DFT results

r2SCAN+rVV10 predicts that ZnNi4Ca (space group #65) has a compression modulus of 132 GPa.
r2SCAN gives Sn15Pt16WMg32 (space group #42) a magnetic moment per atom of 0.05 μB/atom.
r2SCAN+rVV10 predicts that CaSbS2Br (space group #12) has a rigidity modulus of 20 GPa and a Young's modulus of 49 GPa.
r2SCAN gives TaVMo2B4 (space group Cm) a magnetic moment per atom of 0.00 μB/atom.
r2SCAN predicts that RuMnSr3O7 (space group #63) has a highest magnetic moment on any atom of 2.84 μB, a magnetisation μ0M of 0.00 T, a magnitude of the spin polarization at the Fermi level of 0.00 % and an energy by which FM order is favored over the best competing order of -42 meV per magnetic atom.
PBEsol predicts that SrPt3Cu2 (space group P6/mmm) has an average volume per atom of 17.1 Å³/atom.
As measured, TiGe (orthorhombic, Pmm2) has a density of 5.86 g/cm³. LDA gives TiGe (space group #62) a ρ of 6.59 g/cm^3, a formation energy with respect to competing phases of 25 meV atom⁻¹ and a Fermi-level density of states of 0.22 per eV per atom.
r2SCAN+rVV10 gives CuCdIn4 (space group I422) a magnetic moment per atom of 0.00 μB/atom.
r2SCAN+rVV10 predicts that Al3CuAs2Se2 (space group #115) has a compression modulus of 75 GPa.
r2SCAN+rVV10 predicts that Sn3Ca (space group #221) has a compression modulus of 52 GPa.
r2SCAN predicts that a (031)-oriented surface of Ti5Si4 (space group #62) has a workfunction of 4.17 eV.
r2SCAN predicts that TiPb3O5 (space group #99) has a compression modulus of 42 GPa.
r2SCAN+rVV10 predicts that CdLaCsS3 (space group #63) has a compression modulus of 27 GPa.
r2SCAN predicts that a (110)-oriented surface of germanium(IV) selenide (space group #43) has a surface energy γ of 0.26 J m-2.
r2SCAN gives Zr40Si10N21 (space group #38) (treated as non-magnetic) an average volume per atom of 15.3 Å³/atom.
r2SCAN+rVV10 gives a (110)-oriented surface of calcium pyroantimonate (space group #227) (remark: may be polar) a surface energy γ of 1.91 J m-2.
the study of a defect (r2SCAN, against HSE06's band edges) gives interstitial Ni (Ni_i) in Zn2K2O3 (space group #14) a defect formation energy (DFE) with EF at the center of the band gap, under defect-favoring growth conditions of 2.35 eV and a midgap interstitial formation energy E_form relative to the elemental phase of 2.35 eV.
HSE06 with spin-orbit coupling where it matters, at 300 K predicts that SnHgTl2Te4 (space group #121) has a m*_DOS,h (HSE06) of 0.63 m0.
PBEsol gives AlNb3C2 (space group #194) a ρ of 6.91 g/cm^3, a formation energy with respect to competing phases of -11 meV atom⁻¹ and a Fermi-level density of states of 0.28 per eV per atom.
a search for surface states (r2SCAN) gives Mg2Ge3O8 (space group #166) a computed energy range of the band gap covered by surface states of 0.00 eV, a computed band gap narrowing due to occupied surface states of 0.00 eV and a computed extent of unoccupied surface states into the band gap of 0.00 eV.
r2SCANh predicts that Zn4Cd12SeS15 (space group #160) has an average volume per atom of 23.9 Å³/atom.
HSE06 with spin-orbit coupling where it matters, over all directions gives MgGa2GeN4 (space group I-42m) an electron effective mass of 0.23 m0.
r2SCAN gives a (31-3)-oriented surface of W5Nb5Ta2 (space group #12) a surface energy γ of 2.78 J m-2.
r2SCAN+rVV10 predicts that a (10-10)-oriented surface of InTi2C MAX phase has a surface energy γ of 2.12 J m-2.